Computed values

charge-compensated Cd-doped tetragonal ZrO2 (P42/nmc) with Cd on 6.25% of cation sites and vacancies on 3.12% of O sites, cell and ions relaxed to zero stress, single Zr30Cd2O62 SQS cell
functional: r²SCAN+rVV10
ECN(Cd): 6.4
average bond distance of Cd to its bonded neighbors: 2.321 Å
ECN(Zr): 6.7
average bond distance of Zr to its bonded neighbors: 2.152 Å
ECN(O): 3.4
average bond distance of O to its bonded neighbors: 2.158 Å

SiCl4 adsorbed on hydroxylated α-Al2O3(1-102), with 4.1 terminal OH and 4.1 bridging OH per nm², associative (non-dissociative) adsorption at 0.82 nm⁻²
functional: RPBE-D3//r²SCAN+rVV10
remark: not checked against measurements; at best metastable, as a reacted form is lower in r2SCAN+rVV10
adsorption energy E_ads (negative = exothermic): -0.83 eV